r2SCAN predicts that Ba5Bi2OSe in P4/mmm has a hole eff. mass (directional harmonic avg.) of 0.235 m0, a Hill-averaged shear modulus G_H of 20.93 GPa, a Young's modulus E in the Hill approximation of 52.36 GPa, a c11 of 67.15 GPa and a c12 of 19.12 GPa.